First-principles data

* SrMgCoF6 (P-31c): r²SCAN+U conduction-band density-of-states effective mass 30 m0, conduction band effective density of states Nc at 300 K 4.2e+21 cm^-3, energy separation to the next conduction band of the same spin 0.00 eV, energy separation to the opposite-spin conduction band minimum 0.77 eV, DOS effective mass m*_DOS (holes) 28 m0, effective density of states in the valence band at 300 K 3.8e+21 cm^-3